Computed values

Crystal	Space group	Case	Method	Remark	Result
tetragonal intermetallic MnCo4Al5	P4/mmm, tetragonal	-	GGA-PBEsol	-	computed energy band gap 0.0 eV
hexagonal intermetallic Zr3IrGa5	P-62m, hexagonal	(10-10) face, 17.2 Å thick layer	GGA-PBEsol	-	computed energy band gap 0.0 eV
rhombohedral cadmium mercury zinc sulfide Cd3Hg2Zn2S7	R3m, rhombohedral	P_S (next to 3 Cd and 1 Hg), x_P = 14.3%	DFT-LDA	doubtful	M_tot per cell 0.100 μB; max. atomic spin moment m_s 0.076 μB
orthorhombic cesium mercury gallium selenide CsHg2GaSe4	I222, orthorhombic	(001) face, 13.7 Å thick layer	GGA-PBEsol	-	computed energy band gap 1.5 eV